Computed values

niobium carbide (Nb3C2) [C2/m]
functional: r2SCAN+rVV10
density: 7.70 g/cm³
decomposition energy ΔEd (compound minus competing phases): 23 meV atom⁻¹
crystal binding energy relative to isolated atoms: 7.79 eV/atom
density of states at the Fermi level: 0.48 per eV per atom

strontium manganese sulfide (SrMnS2) [Pnma], (001) slab
functional: r2SCAN+rVV10
γ_surf: 0.82 J/m^2